crystal  space group  system  method  remark  result
gallium zinc oxide (amorphous, 5 Ga per 1 Zn)  -  Zn atom (bonded to 4 O; 2.84 Å from the defect) at an O vacancy with one H 2.4 Å away (charge -1; as H on metal; the missing O was bonded to 3 Ga; the metals nearest to the vacant site are Ga at 1.5 Å, Ga at 1.7 Å, Ga at 2.1 Å, Ga at 3.1 Å and Zn at 3.4 Å)  r²SCAN  such values missed their lab check; a learned potential made the glass; metals trap two of the electrons  ⁶⁷Zn quadrupole coupling C_Q (eQV_zz/h) -16.9 MHz; electric field gradient asymmetry parameter 0.74
rutile GeO2  P42/mnm  vanadium (V, which isn't a vacancy) on Ge's site, charge -1, spin 1, about D2h symmetry, nucleus: Ge with 6 O at 1.84 to 1.92 Å, 3.44 Å from the atom with the most spin, mean of 4 alike  HSE  the isotropic part lacks core polarization  ⁷³Ge hyperfine principal value A1 (ordered by increasing magnitude) -3.41 MHz; germanium-73 hyperfine tensor eigenvalue with the middle absolute value -3.42 MHz; germanium-73 hyperfine interaction along the principal axis of strongest coupling -3.89 MHz
amorphous InGaZnO₄ surface with 6.9 OH groups per nm²  -  band of the O-H stretch of weakly hydrogen-bonded OH bonded to two Zn (one mode per cell) at the reacting site after the step O-H* + O-AlCl2* → (O)2AlCl* + HCl (earlier: AlCl3 monomer binds at O-H and loses Cl as HCl), cell area 1.2 nm²  GGA-PBEsol  not checked against measurements; one small patch, and a learned potential made the glass; other bonds also changed, which the equation doesn't show; the product may have lower forms; rough, from few k-points  IR band intensity per simulation cell (sum over both field directions parallel to the surface) 66 km/mol
a shorted capacitor of wurtzite Al0.67Sc0.33N (0001) between Pt(111) electrodes  -  8 cation planes thick, ordered alloy with zigzag chains of the rarer cation, fcc Pt strained to fit the film, abrupt single-domain model, polarized from bottom to top, with one added N atom in the bottom electrode, one per 55 Å², neutral cell  RPBE on r2SCAN+rVV10 geometries  not checked against measurements  defect formation energy of the additional N, from N₂ at 0 K, without corrections 1.62 eV
elementary step MoCl₅* → MoCl₄* + Cl* on Al-covered Mo(321) with 5.4 preadsorbed Al atoms per nm²  -  surface cell area 1.11 nm²  harmonic transition-state theory on optB88-vdW//rev-vdW-DF2  the same calculation in rev-vdW-DF2 missed its lab check on clean surfaces' barriers; it may split as it lands; may be too fast, as any rise to the separated fragments isn't counted  log10 k_fwd (s⁻¹) at 200 °C 11.5; log10 k_fwd (s⁻¹) at 300 °C 11.6; log10 k_fwd (s⁻¹) at 400 °C 11.7
α-Al2O3  R-3c  Ni on Al's site, charge 0, spin 1/2, about C1 symmetry, nucleus: O with 3 Al at 1.84 to 1.94 Å and 1 Ni at 1.94 Å, 1.94 Å from the atom with the most spin  r2SCAN on HSE06 geometries  in a test radical the isotropic part was over 25% off the all-electron value  ¹⁷O hyperfine coupling (Axx + Ayy + Azz)/3 -39.1 MHz; axial component of the ¹⁷O hyperfine tensor, (A∥ − A_iso)/2 -8.67 MHz
AlN(0001), with three F for every four top Al atoms  -  N atom (bonded to 2 C and Hf; one of 2 alike) of intact adsorbed Hf(NMe2)4, coverage 1.00 per nm²  r2SCAN+rVV10  the slab has an unscreened polarization field; partly dissociated, with a bond stretched by over 18%; a bond of the surface opens  smallest bonded N–C distance 1.45 angstrom; maximum N–C bond length 1.46 angstrom; length of the N–Hf bond 2.03 angstrom; perpendicular height above the outermost heavy atom of the adsorbate-free substrate 2.7 angstrom
monoclinic hafnium(IV) oxide  P2₁/c, no. 14  tungsten–silicon complex (W_Hf–Si_Hf), M_tot = 2 μ_B at q = 0, M_tot = 1 μ_B at q = -1, metastable state at q = -1  HISS  the host also self-traps holes; such values missed their lab check  vertical emission energy for radiative hole capture at charge state -1 4.72 eV
amorphous 2:3:1 indium-gallium-zinc oxide  -  In atom (with a share of the trapped electrons; neighbours O at 2.05, 2.16, 2.27 and 2.29 Å; nearest metal Ga at 2.57 Å; 3.15 Å from the defect) at interstitial H (charge -1; as a hydroxyl; nearest metals Ga at 2.3 Å, Zn at 2.5 Å, Zn at 2.8 Å, Ga at 2.9 Å and In at 2.9 Å)  r²SCAN  such values missed their lab check, which had only other elements; a learned potential made the glass; it may ionize in a larger cell; metals trap two of the electrons, and in HSE06 such forms are almost never as stable as charge +1  ¹¹⁵In quadrupole coupling C_Q (eQV_zz/h) -396 MHz; electric field gradient asymmetry parameter 0.36
gallium monoarsenide  -  palladium at the gallium position, charge 0, spin 3/2, about Td symmetry, nucleus: As with 4 Ga at 2.45 to 2.46 Å, 10.12 Å from the atom with the most spin, mean of 12 alike  PBEsol on HSE06 geometries  the ground state is unsure; the isotropic part lacks core polarization; in a test radical the isotropic part was over 25% off the all-electron value  ⁷⁵As isotropic hfcc 4.46 MHz; ⁷⁵As anisotropic hyperfine constant b (A∥ = a + 2b) 0.94 MHz
monoclinic zirconium(IV) oxide  P2₁/c, no. 14  magnesium–hafnium complex (Mg_Zr–Hf_Zr), charge -2, atom: Mg with 7 O at 2.02 to 2.52 Å, part of the defect  HSE06 ΔSCF on r2SCAN geometries  such values missed their lab check, which had only other elements; the frozen core may make Mg's shifts 10 to 20% too large  Mg 2p core-level binding energy shift relative to substitutional Mg on the Zr site in charge state -2 0.02 eV
Si-terminated ZrSi₂(021) with one Zr atom 1.1 Å below the surface replaced by Hf  -  axes labelled so that c < a < b  rev-vdW-DF2  -  height of the hafnium atom over the uppermost atoms of the pristine surface -1.12 angstrom; off-center displacement of Hf 0.03 angstrom; shortest d(Hf–Si) 2.72 angstrom; atoms-in-molecules (AIM) charge of hafnium 1.33 e; maximum relaxation distance of any host atom 0.04 angstrom
pentatitanium trisilicide  P6₃/mcm, no. 193  argon trapped by the titanium vacancy, energetically most favorable Ti site  PBEsol on rescaled r2SCAN geometries  not checked against measurements; includes the vacancy's move to another kind of site  log10 of the vacancy-to-host-atom ratio at which half of the argon is trapped at 100 °C -12.5; log10 of the vacancy-to-host-atom ratio at which half of the argon is trapped at 400 °C -7.7; log10 of the vacancy-to-host-atom ratio at which half of the argon is trapped at 800 °C -5.4
substrate-free Hf₀.₅Zr₀.₅O₂ film 6 cation layers thick, cut parallel to the (001) plane of the monoclinic P21/c crystal  -  Hf/Zr planar ordering, 2×1 surface supercell, bare, 2 Nd_Hf and 1 V_O per 53 Å² cell, dopants in the outermost cation layer at the face that was at the lower vacuum level before doping  r2SCAN+rVV10  not checked against measurements; includes a lasting rearrangement of the host; the k-mesh can miss a band edge; 4f levels left out  ionisation energy at the face with the higher vacuum level before doping 8.11 eV; IP (face with the lower vacuum level prior to doping) 6.20 eV; electron affinity at the face with the higher vacuum level before doping 3.76 eV; EA on the side with the lower vacuum level before dopant incorporation 1.85 eV; computed band gap Eg (counting any surface states) 4.35 eV
reaction Ru(Me-amd)2(CO)2* + O* → Ru(Me-amd)(CO)2* + CH3NC(CH3)(O)NCH3* on Ru(10-15) precovered with 5.9 O per nm²  -  1.69 nm² cell, Me-amd: N,N'-dimethylacetamidinate  RPBE//rev-vdW-DF2  the layer rearranges into a higher form than its reference, and a lower one may exist; the search may have missed a lower arrangement of the layer; the path's real top is probably higher; only an estimate, as no saddle converged  activation energy relative to the separately adsorbed reactants 1.37 eV
Si(100)-(2×1):Cl with Cl–Si–Si–Cl dimers  -  surface Cl atom (bonded to Zn of the adsorbate; 2.7 Å above the adsorbate-free surface's top heavy atom) beside reacted ZnMe2 (split into CH3ClZn (with Cl from the slab, with no bond to the surface) and CH3 (on Si)), surface coverage 0.85 nm⁻²  r2SCAN ΔSCF on r2SCAN+rVV10 geometries  its lab check passed, but had no case like this; other products may be lower  Cl 2p3/2 binding energy (referenced to the vacuum level of the adsorbate-free surface, calibrated to one measured line) 204.16 eV
W(110) with 0.9 F/nm² on the terrace  -  etch step *WOF2 + *F → WOF3(g) (the W is an adatom, and takes F from the terrace), 1.13 nm² surface cell  r2SCAN+rVV10  not checked against measurements; the open-shell product is less sure; the saddle may be that of another motion  max_(i<j) (Ej − Ei) along the reaction path, including desorption 4.90 eV
gaseous Sc(NMe2)2(OH)  -  name: bis(dimethylamido)(hydroxo)scandium  ωB97M-V//ωB97X-D3(BJ)  -  N 2p AO contribution to the ionized MO (vertical ionization) 71 %; H 1s AO contribution to the ionized MO (vertical ionization) 18 %; Sc 3d AO contribution to the ionized MO (vertical ionization) 6 %; hole-orbital RMS radius (vertical ionisation) 1.6 angstrom
indium gallium oxide (amorphous, 3 In per 1 Ga)  -  Ga atom (bonded to 4 O; 3.39 Å from the defect) at an O vacancy with one H 3.7 Å away (charge -1; as H on metal; the missing O was bonded to 2 In and 1 Ga; the metals nearest to the vacant site are In at 2.0 Å, In at 2.0 Å, In at 3.4 Å, In at 3.4 Å and In at 3.5 Å)  LAK on r2SCAN geometries  such values missed their lab check; a learned potential made the glass; metals trap two of the electrons, and in HSE06 such forms are almost never as stable as charge +1; the sign means little, as η is near 1  ⁷¹Ga quadrupole coupling C_Q (eQV_zz/h) -9.6 MHz
gas-phase reaction RuCp2 + Si(OCH3)(OSiH3)3 → Ru(CH3O)Cp + Si(OSiH3)3(cyclo[CHCHCHCHCH])  -  second reactant: a molecular model of a methoxy group; surface modeled: silica  PW6B95-D3(BJ)//ωB97X-D3(BJ)  not checked against measurements; another of the model's groups binds in the highest saddle, which may lie too low; a lower saddle may exist  enthalpy of the singlet transition state for step 2 of 2 relative to the separated reactants at 298 K 281.5 kJ/mol
c-boron nitride  -  nitrogen antisite on the boron site, charge +1, spin 1/2, about C3v symmetry, nucleus: N with 3 B at 1.51 Å, with the most spin  DD-PBE0 on HSE06 geometries  -  ¹⁴N isotropic hyperfine coupling constant 72.6 MHz; axial part b of the ¹⁴N hyperfine interaction (A∥ = a_iso + 2b) 32.0 MHz; ¹⁴N nuclear quadrupole coupling constant 1.23 MHz; site spin magnetisation (Voronoi-cell integration) 0.557 electrons
tantalum(III) nitride  P6̄m2, no. 187  mode I cleavage on (101̄1), WC prototype, cleavage through the 1.59 Å interlayer gap, complementary Ta and N terminations  r²SCAN  r2SCAN probably overstates the clean faces' magnetism  decohesion stress at 1.05 Å opening without atomic relaxation 36.7 GPa; decohesion stress at 1.4 Å opening without atomic relaxation 14.3 GPa; decohesion stress at 1.9 Å opening without atomic relaxation 5.97 GPa; decohesion stress at 2.6 Å opening without atomic relaxation 2.68 GPa; decohesion stress at 3.6 Å opening without atomic relaxation 1.03 GPa
gallium mononitride  -  beryllium–iron complex (Beᵢ–Fe_Ga), charge +2, spin 5/2, about Cs symmetry, nucleus: N with 3 Ga at 1.94 to 1.96 Å and 1 Fe at 1.96 Å, 1.96 Å from the atom with the most spin  HSE  -  ¹⁴N isotropic hyperfine coupling constant 5.29 MHz; axial part b of the ¹⁴N hyperfine interaction (A∥ = a_iso + 2b) 0.98 MHz; ¹⁴N nuclear quadrupole coupling constant -0.54 MHz; asymmetry parameter η 0.31; site spin magnetisation (Voronoi-cell integration) 0.179 electrons; s-projected spin magnetization within the atom's PAW sphere 0.010 electrons
Zr at the Σ13 (510)[001] STGB in fcc Cu  -  solute on the Cu site 1.9 Å away from the interface plane, boundary area of 0.98 nm² per solute atom  r²SCAN  this method missed its lab check  segregation energy ΔE_seg from a bulk Cu substitutional site (negative if bound) -0.48 eV
amorphous In-Ga-Zn oxide (In:Ga:Zn = 1:1:2)  -  In atom (bonded to 5 O; 2.75 Å from the defect) at interstitial H (charge -1; as H on metal; nearest metals Zn at 1.7 Å, In at 2.0 Å, In at 2.8 Å, Zn at 3.1 Å and Ga at 3.4 Å)  LAK on r2SCAN geometries  such values missed their lab check, which had only other elements; a learned potential made the glass; usually not the lowest form at this charge; the sign means little, as η is near 1  ¹¹⁵In quadrupole coupling C_Q (eQV_zz/h) -210 MHz
step Rh(acac)3* → Rh(acac)2* + acac* on the (211) face of rhodium precovered by 0.6 CH₃ adsorbates per nm²  -  1.78 nm² cell, acac: acetylacetonate  rev-vdW-DF2  this method missed its lab check on clean surfaces' barriers; DFT didn't follow the whole path  transition-state energy relative to the adsorbed reactant 0.92 eV
amorphous Ga-Zn oxide (Ga:Zn = 1:1)  -  Ga atom (neighbours O at 1.79, 1.85 and 1.87 Å; H at 1.64 Å; nearest metal Zn at 3.01 Å; 1.64 Å from the defect) at an O vacancy holding one H (charge 0; as H on metal; the missing O was bonded to 2 Ga and 1 Zn; nearest metals Ga at 1.7 Å, Ga at 1.9 Å, Zn at 2.3 Å, Zn at 3.0 Å and Zn at 3.3 Å)  LAK on r2SCAN geometries  a learned potential made the glass; it may ionize in a larger cell; this form is never the stable one in HSE06  s-projected atomic spin population (PAW sphere) 0.034 electrons; spin-up minus spin-down p occupancy of the atom's PAW sphere 0.048 electrons; l = 2 spin population in the atom's PAW augmentation sphere 0.005 electrons
Hf–O cleavage reaction HfF₃–OSi(OH)₃ + HF + H₃O⁺ in water (hafnium silicate cluster model)  -  3 additional explicit water molecules, 1 M preassociated etchant, incoming ligand binds to the metal first  LC-ωPBE-D3(BJ)/SMD//B3LYP-D4  this method missed its lab check; B3LYP-D4 and ωB97M-V disagree, so the saddle may be misplaced; the metal has fewer neighbors than in many solids, so may react far more easily than its film; the metal may hold too few waters; ωB97M-V's barriers on metals are below measured ones; forms with a further bridge, which can be much lower, were left out  maximum Gibbs energy rise from the reactants or any minimum to a later transition state at 25 °C 36.5 kJ/mol; base-10 logarithm of the per-bond Eyring rate in s⁻¹ at 25 °C and a pre-associated etchant concentration of 1 mol L⁻¹ 6.4
reaction of Si(OH)₃-OPO(OH)₂ (cluster model of PSG) with HF and H₃O⁺ in aqueous solution that cleaves the Si-O bond  -  associative reaction path, 1 M etchant as a preformed complex, 3 added explicit waters  ωB97M-V/C-PCM//B3LYP-D4  this method missed its lab check  ΔG of the second intermediate vs. separated reactants (adduct, 25 °C) -17.8 kJ/mol
the reaction Ti(N(CH3)2)2Cl2* → Ti(CH3NCH2)(N(CH3)2)Cl2* + H* on Al-terminated Al3Ti(110) precovered with 7.1 CH3 per nm²  -  1.4 nm² cell  harmonic transition-state theory on rev-vdW-DF2  this method missed its lab check on clean surfaces' barriers; the layer has a lower arrangement that the search missed; the program warned about an electronic state; the search may have missed a lower arrangement of the layer; the layer is metastable; may be too fast, as any rise to the separated fragments isn't counted  log10(reaction probability per collision from the gas) at 300 °C, site blocking by the layer ignored -17.3
atomic H adsorbed on Si-terminated CoSi2(111) precovered with 3.4 (EtCp) per nm²  -  1.49 nm² cell  r2SCAN+rVV10//rev-vdW-DF2  the same calculation in rev-vdW-DF2 missed its lab check on clean surfaces; the layer has a lower arrangement that the search missed  H₂(g)-referenced formation energy -0.69 eV
indium gallium oxide (amorphous, 1 In per 1 Ga)  -  O atom (neighbours Ga at 1.92 Å (which has 5 O), In at 2.11 Å (5 O), In at 2.23 Å (6 O), In at 2.40 Å (4 O); 2.73 Å from the defect) at an O vacancy (charge 0; the missing O was bonded to 2 In and 1 Ga; nearest metals Ga at 1.6 Å, In at 2.0 Å, In at 2.3 Å, In at 3.6 Å and In at 3.7 Å)  LAK ΔSCF on r2SCAN geometries  not checked against measurements; a learned potential made the glass  O 1s core-level binding energy shift relative to the O average in the defect-free film 0.41 eV